Calculated properties

formula  space group  case  method  Vd
GaAsO4  P-421m  gap: HSE06, wavelength: 589, thickness: 500  an independent-particle absorption spectrum (r2SCAN+rVV10, shifted to HSE06's gap)  32.7
CsCdPO₄  P6₃  gap: HSE06, wavelength: 589, thickness: 500  an independent-particle absorption spectrum (r2SCAN+rVV10, shifted to HSE06's gap)  57.0
Cd(IO₃)₂  C2/c  gap: HSE06, wavelength: 589, thickness: 500  an independent-particle absorption spectrum (r2SCAN+rVV10, shifted to HSE06's gap)  23.4